First-principles data

crystal	symmetry	method	result	expt.
Ta₂MoSe₄	C2/m	r²SCAN	mass per unit volume 9.502 g/cc; average nearest-neighbor distance 2.578 Å; cell parameter a 13.88 Å; cell parameter along the b axis 3.375 Å; unit-cell edge length c 6.361 Å; cell angle beta (conventional cell) 114.8 degrees	-
Ta3Ru4Zn	R-3m	r²SCAN	mass per unit volume 13.94 g/cc; average nearest-neighbor distance 2.662 Å; cell parameter a 4.395 Å; unit-cell edge length c 21.63 Å; avg. 1NN shell distance (Ta site) 2.833 Å	-
Ba2TiTaO6	Fm-3m	r²SCAN	mass per unit volume 7.470 g/cc; average nearest-neighbor distance 2.191 Å; cell parameter a 8.108 Å; average distance from the Ti site to its 6 nearest neighbors 2.033 Å	-
ordered Ta₀.₅Nb₀.₅W₀.₅Mo₀.₅	P4/nmm	r²SCAN	mass per unit volume 13.75 g/cc; average nearest-neighbor distance 2.788 Å	Ta0.5Nb0.5W0.5Mo0.5 (bcc, Im-3m): density 13.75 g/cm³ (as-cast, near-equiatomic)
tungsten diarsenide	Cmc2₁	r²SCAN	mass per unit volume 10.78 g/cc; average nearest-neighbor distance 2.464 Å; cell parameter a 3.301 Å; cell parameter along the b axis 11.73 Å; unit-cell edge length c 5.307 Å; closest interatomic contact involving tungsten 2.591 Å	-
silicon(IV) fluoride	I4̄3m	HSE06+D3	mass per unit volume 2.166 g/cc; average nearest-neighbor distance 1.564 Å	density 2.12 g/cm³ (cubic)
CuSr₂SO₆	I4/m	r²SCAN	mass per unit volume 5.540 g/cc; average nearest-neighbor distance 1.898 Å; cell parameter a 5.190 Å; unit-cell edge length c 8.163 Å; average distance from the S site to its 6 nearest neighbors 1.698 Å	-
ordered Ge₀.₅Sn₀.₅S₀.₂₅Te₀.₇₅	P4/mmm	r²SCAN	mass per unit volume 5.966 g/cc; average nearest-neighbor distance 2.953 Å; cell parameter a 4.272 Å; unit-cell edge length c 12.16 Å; average distance from the Ge site to its 6 nearest neighbors 3.031 Å	-